DFT results

- breaking of the Si-O bond in a cluster model of SiO2, Si(OH)F2-OSiH3, on reaction with F⁻ in the aqueous phase, 6 further explicit waters, etchant at 1 mol/L, associative path: LC-ωPBE-D3(BJ)/SMD//B3LYP-D4 (remark: this method missed its lab check) ΔG‡ at 25 °C (maximum rise in G from the reactants or any prior minimum) 45.5 kJ/mol, log₁₀(k_TST/s⁻¹) per bond (25 °C, [etchant] = 1 M) 4.8
- the aqueous cleavage of the Si-O bond of C6H18O3Si3 (SMILES C[Si]1(C)O[Si](C)(C)[O:2][Si:1](C)(C)O1, between its mapped atoms) by acid hydrolysis with H3O⁺, 3 further explicit waters, etchant at 1 mol/L, an alternative to the lowest path found, associative path: r2SCAN-D4/SMD//B3LYP-D4 (remark: this method missed its lab check; probably too high, as the hydronium must stay beside the bond) ΔG‡ at 25 °C (maximum rise in G from the reactants or any prior minimum) 99.1 kJ/mol
- Ga–O bond cleavage in GaF2(H2O)-OGa(OH)2(H2O) (a cluster model of Ga2O3) by OH⁻ in aqueous solution, 3 further explicit waters, etchant at 1 mol/L, hydrolysis: LC-ωPBE-D3(BJ)/SMD//B3LYP-D4 (remark: this method missed its lab check; the metal has fewer neighbors than in many solids, so may react far more easily than its film; the metal may hold too few waters; ωB97M-V's barriers on metals are below measured ones; forms with a further bridge, which can be much lower, were left out) ΔG‡ at 25 °C (maximum rise in G from the reactants or any prior minimum) 28.9 kJ/mol, log₁₀(k_TST/s⁻¹) per bond (25 °C, [etchant] = 1 M) 7.7
- hydrolysis of the Ga–As bond in the GaAs cluster model Ga(OH)2(H2O)-AsH2 by H2O in aqueous solution, no further explicit waters, etchant at 1 mol/L, hydrolysis: r2SCAN-D4/SMD//B3LYP-D4 (remark: this method missed its lab check; the metal has fewer neighbors than in many solids, so may react far more easily than its film; the metal may hold too few waters; ωB97M-V's barriers on metals are below measured ones) ΔG‡ at 25 °C (maximum rise in G from the reactants or any prior minimum) 76.4 kJ/mol, log10 of the pseudo-first-order Eyring rate constant per bond in s⁻¹ at 25 °C in pure water -0.6
- aqueous-phase reaction of SiF3-OH with water that breaks the Si–O bond, 3 further explicit waters, in pure water, associative path: LC-ωPBE-D3(BJ)/SMD//B3LYP-D4 (remark: this method missed its lab check) ΔG‡ at 25 °C (maximum rise in G from the reactants or any prior minimum) 25.3 kJ/mol, log10 of the pseudo-first-order Eyring rate constant per bond in s⁻¹ at 25 °C in pure water 8.4
- InCl2(H2O)–SbH2 + H3O⁺(aq) (In–Sb acid hydrolysis, InSb cluster model), 3 further explicit waters, etchant at 1 mol/L, hydrolysis: r2SCAN-D4/SMD//B3LYP-D4 (remark: this method missed its lab check; the metal has fewer neighbors than in many solids, so may react far more easily than its film; the metal may hold too few waters; ωB97M-V's barriers on metals are below measured ones) ΔG‡ at 25 °C (maximum rise in G from the reactants or any prior minimum) 101.3 kJ/mol, log₁₀(k_TST/s⁻¹) per bond (25 °C, [etchant] = 1 M) -5.0
- the aqueous cleavage of the Ga-As bond of Ga(OH)2(H2O)-AsH2 (a cluster model of GaAs) by HF, 3 further explicit waters, etchant at 1 mol/L, a path on which the metal first binds the new group: ωB97M-V/C-PCM//B3LYP-D4 (remark: this method missed its lab check; the metal has fewer neighbors than in many solids, so may react far more easily than its film; the metal may hold too few waters; ωB97M-V's barriers on metals are below measured ones) ΔG‡ at 25 °C (maximum rise in G from the reactants or any prior minimum) 93.5 kJ/mol, log₁₀(k_TST/s⁻¹) per bond (25 °C, [etchant] = 1 M) -3.6
- aqueous MoO2(OH)-OMoO2OH + H3PO4 reaction (Mo–O cleavage, MoO3 cluster model), 3 further explicit waters, etchant at 1 mol/L, a path on which the metal first binds the new group: ωB97M-V/C-PCM//B3LYP-D4 (remark: this method missed its lab check; the metal has fewer neighbors than in many solids, so may react far more easily than its film; the metal may hold too few waters; ωB97M-V's barriers on metals are below measured ones; forms with a further bridge, which can be much lower, were left out) ΔG‡ at 25 °C (maximum rise in G from the reactants or any prior minimum) 27.2 kJ/mol, log₁₀(k_TST/s⁻¹) per bond (25 °C, [etchant] = 1 M) 8.0
- hydrolysis of the Ge–Si bond in the SiGe cluster model GeH(OH)2-SiH3 by H2O in aqueous solution, 3 further explicit waters, in pure water, direct path with no adduct: ωB97M-V/C-PCM//B3LYP-D4 (remark: this method missed its lab check; ωB97M-V's barriers for Ge and SiGe are far above those from measured etch rates) ΔG‡ at 25 °C (maximum rise in G from the reactants or any prior minimum) 172.5 kJ/mol, log10 of the pseudo-first-order Eyring rate constant per bond in s⁻¹ at 25 °C in pure water -17.4
- Ge–N bond cleavage in Ge(OH)3-NH2 (a cluster model of an oxidized germanium nitride surface) by HF in aqueous solution, 3 further explicit waters, etchant at 1 mol/L, associative path: PBE0-D3(BJ)/SMD//B3LYP-D4 (remark: this method missed its lab check; a structure keeps a stray imaginary mode) ΔG‡ at 25 °C (maximum rise in G from the reactants or any prior minimum) 36.4 kJ/mol, log₁₀(k_TST/s⁻¹) per bond (25 °C, [etchant] = 1 M) 6.4
- H3O⁺-assisted cleavage of the Si–O bond by HF in water for the Si(OSiH3)(OH)2-OH cluster model of SiO2, 3 further explicit waters, etchant at 1 mol/L, its parts already together, associative path: ωB97M-V/C-PCM//B3LYP-D4 (remark: this method missed its lab check) ΔG‡ at 25 °C (maximum rise in G from the reactants or any prior minimum) 72.3 kJ/mol, log10 k (Eyring, per bond, k in s⁻¹, 25 °C, 1 M preassociated etchant) 0.1
- aqueous Si(OSiH3)F2-OSiH3 + H3PO4 reaction (Si–O cleavage, SiO2 cluster model), 3 further explicit waters, etchant at 1 mol/L, associative path: PBE0-D3(BJ)/SMD//B3LYP-D4 (remark: this method missed its lab check) ΔG‡ at 25 °C (maximum rise in G from the reactants or any prior minimum) 60.1 kJ/mol, log₁₀(k_TST/s⁻¹) per bond (25 °C, [etchant] = 1 M) 2.3
- aqueous cleavage of the B-N bond of B(OH)2-NHB(NH2)2 (a cluster model of boron nitride) by HF with H3O⁺, 3 further explicit waters, etchant at 1 mol/L, its parts already together, an alternative to the lowest path found, associative path: LC-ωPBE-D3(BJ)/SMD//B3LYP-D4 (remark: this method missed its lab check) ΔG‡ at 25 °C (maximum rise in G from the reactants or any prior minimum) 52.8 kJ/mol
- attack of aqueous F⁻, accompanied by NH4⁺, that breaks the Si–Si bond of the Si cluster model SiH2(SiH3)-SiH3, 3 further explicit waters, etchant at 1 mol/L, its parts already together, associative path: r2SCAN-D4/SMD//B3LYP-D4 (remark: this method missed its lab check) ΔG‡ at 25 °C (maximum rise in G from the reactants or any prior minimum) 107.9 kJ/mol, log10 k (Eyring, per bond, k in s⁻¹, 25 °C, 1 M preassociated etchant) -6.1
- Ge–Si bond cleavage in Ge(SiH3)2F-SiH3 (a cluster model of SiGe) by HF2⁻ in aqueous solution, 3 further explicit waters, etchant at 1 mol/L, direct path with no adduct: LC-ωPBE-D3(BJ)/SMD//B3LYP-D4 (remark: this method missed its lab check; ωB97M-V's barriers for Ge and SiGe are far above those from measured etch rates) ΔG‡ at 25 °C (maximum rise in G from the reactants or any prior minimum) 160.3 kJ/mol, log₁₀(k_TST/s⁻¹) per bond (25 °C, [etchant] = 1 M) -15.3
- hydrolysis of the V–O bond in the V2O5 cluster model VO(OH)2-OVO(OH)2 by H2O in aqueous solution, 3 further explicit waters, in pure water, hydrolysis: PBE0-D3(BJ)/SMD//B3LYP-D4 (remark: this method missed its lab check; the metal has fewer neighbors than in many solids, so may react far more easily than its film; the metal may hold too few waters; ωB97M-V's barriers on metals are below measured ones; forms with a further bridge, which can be much lower, were left out) ΔG‡ at 25 °C (maximum rise in G from the reactants or any prior minimum) 64.1 kJ/mol, log10 of the pseudo-first-order Eyring rate constant per bond in s⁻¹ at 25 °C in pure water 1.6
- breaking of the Zr-O bond in a cluster model of ZrO2, ZrF3-OZr(OH)3, on reaction with F⁻ in the aqueous phase, 3 further explicit waters, etchant at 1 mol/L, an alternative to the lowest path found, a path on which the metal first binds the new group: ωB97M-V/SMD//B3LYP-D4 (remark: this method missed its lab check; the metal has fewer neighbors than in many solids, so may react far more easily than its film; the metal may hold too few waters; ωB97M-V's barriers on metals are below measured ones; forms with a further bridge, which can be much lower, were left out) ΔG‡ at 25 °C (maximum rise in G from the reactants or any prior minimum) 69.2 kJ/mol
- the aqueous cleavage of the Si-Si bond of SiH3-SiH3 (a cluster model of silicon) by HF2⁻, 3 further explicit waters, etchant at 1 mol/L, an alternative to the lowest path found, associative path: r2SCAN-D4/SMD//B3LYP-D4 (remark: this method missed its lab check) ΔG‡ at 25 °C (maximum rise in G from the reactants or any prior minimum) 91.6 kJ/mol
- the aqueous cleavage of the Ge-Si bond of GeH(SiH3)F-SiH3 (a cluster model of SiGe) by HF2⁻, 3 further explicit waters, etchant at 1 mol/L, associative path: ωB97M-V/SMD//B3LYP-D4 (remark: this method missed its lab check; rough, as its top isn't a saddle; ωB97M-V's barriers for Ge and SiGe are far above those from measured etch rates) ΔG‡ at 25 °C (maximum rise in G from the reactants or any prior minimum) 142.9 kJ/mol, log₁₀(k_TST/s⁻¹) per bond (25 °C, [etchant] = 1 M) -12.2, log10 k_Eyring (second order, per bond, k in L mol⁻¹ s⁻¹, dilute limit, 25 °C) -12.2
- aqueous oxidation of the Si-H bond of Si(OSiH3)(SiH3)(OH)-H (a cluster model of silicon with oxygen) by H2O2, 3 further explicit waters, etchant at 1 mol/L, an alternative to the lowest path found, multistep oxidation: r2SCAN-D4/SMD//B3LYP-D4 (remark: this method missed its lab check) ΔG‡ at 25 °C (maximum rise in G from the reactants or any prior minimum) 66.3 kJ/mol
- the aqueous cleavage of the Hf-O bond of Hf(OH)2F-OHf(OH)3 (a cluster model of HfO2) by H3PO4, 3 further explicit waters, etchant at 1 mol/L, an alternative to the lowest path found, a path on which the metal first binds the new group: ωB97M-V/SMD//B3LYP-D4 (remark: this method missed its lab check; the vibrations don't confirm a saddle; the metal has fewer neighbors than in many solids, so may react far more easily than its film; the metal may hold too few waters; ωB97M-V's barriers on metals are below measured ones; forms with a further bridge, which can be much lower, were left out) ΔG‡ at 25 °C (maximum rise in G from the reactants or any prior minimum) 75.3 kJ/mol
- hydrolysis of GeH2(SiH3)–SiH3 (a cluster mimicking SiGe) at the Ge–Si bond promoted by NH3(aq), 3 further explicit waters, etchant at 1 mol/L, direct path with no adduct: ωB97M-V/SMD//B3LYP-D4 (remark: this method missed its lab check; ωB97M-V's barriers for Ge and SiGe are far above those from measured etch rates) ΔG‡ at 25 °C (maximum rise in G from the reactants or any prior minimum) 154.4 kJ/mol, log₁₀(k_TST/s⁻¹) per bond (25 °C, [etchant] = 1 M) -14.3, log10 k_Eyring (second order, per bond, k in L mol⁻¹ s⁻¹, dilute limit, 25 °C) -14.3
- aqueous Si-N bond rupture in the Si(OSiH3)3-NHSiH3 cluster model of Si oxynitride with HF and H3O⁺ as co-reactants, 3 further explicit waters, etchant at 1 mol/L, its parts already together, associative path: ωB97M-V/SMD//B3LYP-D4 (remark: this method missed its lab check; ωB97M-V's Si-N barriers are far below those from measured etch rates) ΔG‡ at 25 °C (maximum rise in G from the reactants or any prior minimum) 34.5 kJ/mol, log10 k (Eyring, per bond, k in s⁻¹, 25 °C, 1 M preassociated etchant) 6.8
- the aqueous cleavage of the Al-Sb bond of Al(OH)2(H2O)-SbH2 (a cluster model of AlSb) by HCl, 3 further explicit waters, etchant at 1 mol/L, its parts already together, an alternative to the lowest path found, direct path with no adduct: r2SCAN-D4/SMD//B3LYP-D4 (remark: this method missed its lab check; the metal has fewer neighbors than in many solids, so may react far more easily than its film; the metal may hold too few waters; ωB97M-V's barriers on metals are below measured ones) ΔG‡ at 25 °C (maximum rise in G from the reactants or any prior minimum) 44.7 kJ/mol